When triclinic TlMnGe2Br8 (space group P-1, No. 2) is calculated with r²SCAN+U+rVV10, the main component Vzz of the EFG tensor at Ge is -12.4 ×10²¹ V/m², the EFG asymmetry parameter η at the Ge site is 0.37, the absolute value of eQV_zz/h at the germanium nucleus is 58.7 MHz and the highest nuclear quadrupole resonance frequency of germanium is 9.67 MHz. When rhombohedral YMg2Pd4In (space group R-3m, No. 166) is calculated with r²SCAN, the main component Vzz of the EFG tensor at In is -3.71 ×10²¹ V/m², the EFG asymmetry parameter η at the In site is 0.00, the absolute value of eQV_zz/h at the indium nucleus is 69.2 MHz and the highest nuclear quadrupole resonance frequency of indium is 11.5 MHz. We ran r²SCAN+rVV10 on rhombohedral KAcTeSe (space group R3m, No. 160) and found that its shortest Ac–Se distance is 3.14 Å, its shortest Ac–Te distance is 3.32 Å and its shortest K–Se distance is 3.43 Å. We ran HSE on monoclinic Ca2ScTcO6 (space group P21/c, No. 14) and found that its calculated E_gap is 1.3 eV. We ran r²SCAN on K2LiBS3 (space group C2) and found that its main component Vzz of the EFG tensor at Li is 0.083 ×10²¹ V/m², its EFG asymmetry parameter η at the Li site is 0.39, its absolute value of eQV_zz/h at the lithium nucleus is 0.080 MHz, its highest nuclear quadrupole resonance frequency of lithium is 0.041 MHz, its main component Vzz of the EFG tensor at B is 2.35 ×10²¹ V/m² and its EFG asymmetry parameter η at the B site is 0.14. When tetragonal TiNi3Zn2 (space group P4/mmm, No. 123) is calculated with r²SCAN (remark: metallic, and in good metals electrons carry most of the heat), the electronic thermal conductivity κe at 300 K estimated using the Wiedemann-Franz law is 48 W m-1 K-1, the B/G ratio is 2.77, the P-wave velocity VP is 5.56 km/s, the shear wave velocity is 2.74 km/s, the average sound speed v_avg is 3.08 km/s, the TD is 399 K and the minimum lattice thermal conductivity is 1.2 W m-1 K-1. When tetragonal Ba3MnS5 (space group I4/mcm, No. 140) is calculated with r²SCAN+rVV10, the B/G ratio is 1.81, the P-wave velocity VP is 4.22 km/s, the shear wave velocity is 2.38 km/s, the average sound speed v_avg is 2.65 km/s, the TD is 264 K and the minimum lattice thermal conductivity is 0.56 W m-1 K-1. We ran r²SCAN on cubic TiRhIrGa (space group F-43m, No. 216) and found that its mean atoms-in-molecules (AIM) charge on Ti is 1.56 e, its mean atoms-in-molecules (AIM) charge on Rh is -0.74 e, its mean atoms-in-molecules (AIM) charge on Ir is -1.38 e and its mean atoms-in-molecules (AIM) charge on Ga is 0.55 e. When rhombohedral ZnGeSe2 (space group R3m, No. 160) is calculated with r²SCAN+rVV10, the electron effective mass in the ab plane is 0.34 m_0 and the me* along c is 0.24 m_0. We ran r²SCAN on ScZr3O (space group Pm-3m) (remark: metallic, and in good metals electrons carry most of the heat) and found that its electronic thermal conductivity κe at 300 K estimated using the Wiedemann-Franz law is 15 W m-1 K-1, its B/G ratio is 1.95, its P-wave velocity VP is 5.85 km/s, its shear wave velocity is 3.23 km/s, its average sound speed v_avg is 3.60 km/s, its TD is 403 K and its minimum lattice thermal conductivity is 0.97 W m-1 K-1. When orthorhombic Ca2SiSe4 (space group Ama2, No. 40) is calculated with r²SCAN+rVV10, the hole effective mass along the a axis is 0.70 m_0, the hole effective mass along the b axis is 0.95 m_0 and the mh* (∥ c) is 2.8 m_0. When orthorhombic Pb2US4 (space group Pbam, No. 55) is calculated with HSE, the calculated minimum vertical gap between the valence and conduction bands is 1.93 eV.